| Formula | Symmetry | Case | Functional | Remark | Overall reaction energy per removed atom [eV] |
|---|---|---|---|---|---|
| AlF3 (bulk) | R-3c | etch reaction AlF3(s) + 3 HCOOH(g) → Al(HCOO)3(g) + 3 HF(g) | ωB97M-V//r2SCAN+rVV10 | only r2SCAN+rVV10 has a lab check's verdict | 3.07 |
| α-Al2O3(0001) slab with a fluorinated surface holding 15.3 F per nm² | - | reaction Al* + 3 F* + 3 C2H6(g) → Al vacancy + Al(C2H5)3(g) + 3 HF(g) at a top Al atom (originally bonded to 3 O and 3 F), simulation cell with a 1.37 nm² cross-section parallel to the surface | HSE06-D3(BJ)//r2SCAN+rVV10 | r2SCAN+rVV10 missed its lab check on which materials etch | 10.47 |